When NiZrGe half-Heusler (anion: Ge) is calculated with r²SCAN+rVV10, the energy of hydrolysis to GeH4 is -1.37 eV per H₂O. We ran DFT (r2SCAN) on SrBaGeSi3 [Pnma, orthorhombic] (anion: Ge) and found that its energy of hydrolysis to GeH4 is -1.97 eV per H₂O.